Simulation summary

According to DFT (LDA), Ag substituting for Nb in tetragonal intermetallic NbIr in P4/mmm (1 in 16) has a near-Fermi-level density of states (DOS, window half-width ≈ 0.4 eV) of 0.827 states/eV per atom.